Computed values

We ran r2SCAN+rVV10 on CrZrSe₃F [C2/m, monoclinic] and found that its density is 5.27 g/cm³, its energy above competing phases is 48 meV/atom, its cohesive energy is 4.86 eV/atom and its states at Fermi level is 0.03 per eV per atom.
We ran DFT-r2SCAN on Nb₅Co₄Ge [C2/m, monoclinic] and found that its energy of formation is -0.11 eV per atom.
When Hf₂Mn₄Zn₃C₃ [C2/c, monoclinic] is calculated with DFT-r2SCAN, the shear modulus is 108 GPa and the Young's modulus is 247 GPa.
We ran DFT-r2SCAN on NiPdP [P6̄2m, hexagonal] and found that its mass that the first step takes up as S is 4.1 %.
When V₃MnFe₂ [P3̄m1, trigonal] (j: 0.64, double counting: fixed, bands: pbesol, kelvin: 600) is calculated with PBEsol+DMFT at 600 K with J = 0.64 eV and a fixed double counting, the magnetic ions' share of the states at the poorer edge of the gap by DMFT, taken as 0 if there is no gap or a wide band sets it is 0.00 %.
We ran DFT-r2SCAN on TaRe₂C [I4/mmm, tetragonal] and found that its volume is 13.2 Å³ per atom.
When scandium(III) selenite [P6₃/m, hexagonal] is calculated with r2SCAN+rVV10, the net moment is 0.00 μB per atom.
When Nb₂Fe [I4/mmm, tetragonal] (j: 0.2, double counting: fixed, bands: r2scan, kelvin: 600) is calculated with r2SCAN+DMFT at 600 K with J = 0.2 eV and a fixed double counting, the magnetic ions' share of the states at the poorer edge of the gap by DMFT, taken as 0 if there is no gap or a wide band sets it is 0.00 %.
We ran DFT-r2SCAN on Ni2Fe3AlO8 [Imma] and found that its energy of formation is -1.83 eV per atom.
We ran r2SCAN+rVV10 on Ta₂Te₅ [P6₃/mmc, hexagonal] and found that its energy of formation is -0.21 eV per atom.
We ran r2SCAN+rVV10 on Rh₃SbTe₅ [P2₁2₁2₁, orthorhombic] and found that its density is 8.80 g/cm³, its energy above competing phases is 20 meV/atom, its cohesive energy is 4.13 eV/atom and its states at Fermi level is 0.59 per eV per atom.
We ran DFT-r2SCAN on HfMoCo₄ZnAl [P4/mmm, tetragonal] and found that its calculated band gap is 0.00 eV.
We ran DFT-r2SCAN on CuZn2GaS4 [I-4] and found that its shear modulus is 37 GPa and its Young's modulus is 97 GPa.
We ran DFT-r2SCAN on VGaSi2 [P-1] (remark: the magnetic order is undecided) and found that its largest atomic moment is 0.05 μB, its magnetisation is 0.01 T, its size of the spin polarisation at Fermi level is 2 % and its lead of parallel spins over the best other order is 0.0 meV per magnetic atom.
When the (102̄) MnFeF₅ surface [C2/c, monoclinic] is calculated with r2SCAN+U, the surface energy is 0.45 J/m².
When ordered CuSe₀.₂S₀.₈ [R3̄m, rhombohedral] is calculated with r2SCAN+rVV10, the volume is 17.4 Å³ per atom.